First-principles data

We ran B3LYP-D4/C-PCM with no outer waters on [Cu(C4H4O4)(H2O)5] dissolved in water (octahedral, doublet, ligand bound by 1 carboxyl O; ligand, in any protonation state: succinate) and found that its highest normal-mode frequency (harmonic) is 3844 cm^-1.
When Ni(C6H5O)(H2O)5⁺ (aq) (octahedral, triplet, ligand bound by 1 phenolic O; ligand, in any protonation state: phenolate) is calculated with B3LYP-D4/C-PCM with no outer waters, the highest normal-mode frequency (harmonic) is 3825 cm^-1.